{"formula": "rearranged form of amorphous Si3N4 with F and NH", "case": "recoil ejection of N from the surface, kick along the outward normal to the N atom, which has 3 N-Si bonds to the surface and lies 1.35 Å below the highest atom, 1.16 nm² cell at 0 K, one trajectory after a recoil of 11.16 eV", "xc": "r2SCAN molecular dynamics", "remark": "a learned potential made the glass", "restoring force F acting on the recoiling N atom at 4.48 fs [eV/Å]": 6.66, "restoring force F acting on the recoiling N atom at 9.86 fs [eV/Å]": 8.48, "restoring force F acting on the recoiling N atom at 17.83 fs [eV/Å]": 2.70, "restoring force F acting on the recoiling N atom at 28.33 fs [eV/Å]": 1.45, "restoring force F acting on the recoiling N atom at 44.83 fs [eV/Å]": 0.39}
{"formula": "bare AlN(10-10)", "case": "recoil ejection of N from the surface, kick along the outward normal to the N atom, which has 4 N-Al bonds to the surface and lies 0.84 Å below the highest atom, 0.93 nm² cell at 0 K, one trajectory after a recoil of 12.51 eV", "xc": "r2SCAN molecular dynamics", "restoring force F acting on the recoiling N atom at 4.18 fs [eV/Å]": 3.38, "restoring force F acting on the recoiling N atom at 8.67 fs [eV/Å]": 3.81, "restoring force F acting on the recoiling N atom at 12.77 fs [eV/Å]": 5.31, "restoring force F acting on the recoiling N atom at 18.54 fs [eV/Å]": 2.99, "restoring force F acting on the recoiling N atom at 25.34 fs [eV/Å]": 3.11, "restoring force F acting on the recoiling N atom at 32.28 fs [eV/Å]": 2.76}